We ran a learned potential on Ge$_{24}$Sb$_{20}$Te$_{5.6}$Se$_{50.4}$ glass and found that its mass per unit volume is 4.871 g/cc, its atomic density (N) is 33.063 atoms/nm³ and its average number of nearest neighbors per atom is 2.812. When Ge$_{32}$Te$_{40}$Se$_{28}$ glass is calculated with r2SCAN+rVV10 (remark: a learned potential made the glass), the density (d) is 4.926 g/cc, the tensile modulus is 18.619 GPa, the average number of nearest neighbors per atom is 2.657, the average bond distance is 2.547 angstrom and the energy of formation is -0.046 eV/atom.